Compound, Symmetry, Case, Theory, Calculated minimum vertical band gap [eV]
ScGaAlN3, No. 156, "+1.5% biaxial strain parallel to (0001), zero out-of-plane strain", DSH, 3.704
CuZn2GaTe4, I-42m, -1.6% biaxial strain in the (100) plane, AM05, 0.747
vacancy-ordered double perovskite Rb2TiCl6, Fm-3m, -, BLYP, 2.079
double perovskite LiLa2NbO6, -, biaxially strained by +1% in the (001) plane, r²SCAN+D3(BJ), 4.006